First-principles data

| Compound | Space group | System | measured | Method | Remark | Result |
|---|---|---|---|---|---|---|
| epsilon-molybdenum trioxide | - | - | - | DFT (r2SCAN) | doubtful | hole effective mass (harmonic mean over directions) 1.710 m_0 |
| Cd5Hg2Te7 | R3m | - | - | HLE16 | - | hole effective mass (harmonic mean over directions) 0.243 m_0 |
| LaLiCdAs2 | P3m1 | +1.5% biaxial strain in the (0001) plane, other dimensions held | - | WC | - | hole effective mass (harmonic mean over directions) 0.227 m_0 |
| Sr3ZrTi2O9 | P-3m1 | - | - | DFT-PBEsol | doubtful | hole effective mass (harmonic mean over directions) 1.166 m_0 |
| LaCuOSe (lanthanum copper oxyselenide) | P4/nmm | - | LaCuOSe (P4/nmm): hole mass = 1.6 m_e (film, 1.7e+21 carriers per cm³, Mg-doped, degenerate, Drude analysis with Hall data, free-carrier absorption) | SCAN+rVV10 | - | hole effective mass (harmonic mean over directions) 0.664 m_0 |
| beta-cristobalite silica | I-42d | +2.4% biaxial strain in the (100) plane | - | DFT (LDA) | doubtful | hole effective mass (harmonic mean over directions) 7.369 m_0 |
| CaTiIrGa | F-43m | - | - | HLE16 | doubtful | hole effective mass (harmonic mean over directions) 0.758 m_0 |
| HfZrO4 | Cmmm | +0.75% shear strain between [100] and [001] | - | DFT-PBEsol | - | hole effective mass (harmonic mean over directions) 1.944 m_0; strain-induced change in total energy 0.232 meV per atom; shearing stress (τ) 0.774 GPa |